| compound | space group | theory | ΔE_f [eV per atom] |
|---|---|---|---|
| SnAl₄ | I4/m, no. 87 | TPSS | 0.12 |